{"compound": "orthorhombic Hf2B", "space_group": "Pnma", "method": "r²SCAN", "net spin moment [μB/atom]": 0.0}
{"compound": "monoclinic Be3Bi2P4", "space_group": "P2_1/m", "method": "r2SCAN+rVV10", "net spin moment [μB/atom]": 0.0}
{"compound": "orthorhombic NiAl2O5", "space_group": "Pnnm", "method": "r2SCAN+U", "net spin moment [μB/atom]": 0.0}
{"compound": "triclinic Ca2TiReO6", "space_group": "P-1", "method": "r²SCAN", "net spin moment [μB/atom]": 0.0}
{"compound": "MgCrSi", "space_group": "P4/nmm", "method": "r²SCAN", "net spin moment [μB/atom]": 0.0}
{"compound": "orthorhombic KNaSiF6", "space_group": "Pna2_1", "method": "r²SCAN", "net spin moment [μB/atom]": 0.0}
{"compound": "Ba2V3CrAs4", "space_group": "P42/mcm", "method": "r²SCAN", "remark": "the magnetic order is undecided", "net spin moment [μB/atom]": 0.0}
{"compound": "monoclinic Cr5S6", "space_group": "C2/m", "method": "r²SCAN", "net spin moment [μB/atom]": 0.0, "experiment": "Cr5S6 (ordered NiAs type, P-31c): saturation moment per atom 0.05 μB (maximum value, in ferrimagnetic state above 158 K)"}
{"compound": "Au2TiSi", "space_group": "P21/m", "method": "r²SCAN", "net spin moment [μB/atom]": 0.0}
{"compound": "hexagonal WMo3N6", "space_group": "P6_3/mcm", "method": "r²SCAN", "net spin moment [μB/atom]": 0.0}
{"compound": "tetragonal Ni4Pd6Te", "space_group": "P4/mmm", "method": "r²SCAN", "remark": "the magnetic order is undecided", "net spin moment [μB/atom]": 0.4}
{"compound": "CaMnO2", "space_group": "C2/c", "method": "r2SCAN+U", "net spin moment [μB/atom]": 0.0}
{"compound": "orthorhombic TbMnO3", "method": "r²SCAN", "remark": "4f moments left out", "net spin moment [μB/atom]": 0.0}
{"compound": "Rh2Al2Bi", "space_group": "I4/mmm", "method": "r2SCAN+rVV10", "net spin moment [μB/atom]": 0.0}
{"compound": "orthorhombic VNi3P3", "space_group": "Pmmn", "method": "r2SCAN+rVV10", "net spin moment [μB/atom]": 0.0}
{"compound": "orthorhombic MgGa2SiO6", "space_group": "Cmcm", "method": "r²SCAN", "net spin moment [μB/atom]": 0.0}
{"compound": "cubic BaAs2O6", "space_group": "P4_132", "method": "r²SCAN", "net spin moment [μB/atom]": 0.0}
{"compound": "rhombohedral Ca2SCl2", "space_group": "R-3m", "method": "r2SCAN+rVV10", "net spin moment [μB/atom]": 0.0}
{"compound": "hexagonal ZnSi2O5", "space_group": "P6/mmm", "method": "r²SCAN", "net spin moment [μB/atom]": 0.0}
{"compound": "orthorhombic In", "space_group": "Cmcm", "method": "r²SCAN", "net spin moment [μB/atom]": 0.0}
{"compound": "tetragonal FeCoGa2", "space_group": "P4/mmm", "method": "r²SCAN", "remark": "the magnetic order is undecided", "net spin moment [μB/atom]": 0.0}
{"compound": "rhombohedral Co2Hf2NbN5", "space_group": "R-3m", "method": "r²SCAN", "net spin moment [μB/atom]": 0.0}
{"compound": "triclinic Mn2GeSe5", "space_group": "P-1", "method": "r2SCAN+rVV10", "net spin moment [μB/atom]": 1.0}
{"compound": "CaAlC2", "space_group": "P-1", "method": "r2SCAN+rVV10", "net spin moment [μB/atom]": 0.0}
{"compound": "trigonal Cu5Te2F", "space_group": "P321", "method": "r2SCAN+rVV10", "net spin moment [μB/atom]": 0.0}
{"compound": "monoclinic TiWSn2", "space_group": "P2_1/m", "method": "r²SCAN", "net spin moment [μB/atom]": 0.0}
{"compound": "tetragonal FePO4", "space_group": "I4_1/amd", "method": "r2SCAN+U", "net spin moment [μB/atom]": 0.0}
{"compound": "monoclinic Al4TaNb3O16", "space_group": "Pm", "method": "r²SCAN", "net spin moment [μB/atom]": 0.0}
{"compound": "tetragonal La3Ag3Al2", "space_group": "P4/mmm", "method": "r²SCAN", "net spin moment [μB/atom]": 0.0}
{"compound": "trigonal AlSi3C3N", "space_group": "P3m1", "method": "r²SCAN", "net spin moment [μB/atom]": 0.0}
{"compound": "trigonal Ga2Se3", "space_group": "P3m1", "method": "r2SCAN+rVV10", "net spin moment [μB/atom]": 0.0}
{"compound": "tetragonal RbNbO3", "space_group": "P4mm", "method": "r²SCAN", "net spin moment [μB/atom]": 0.0}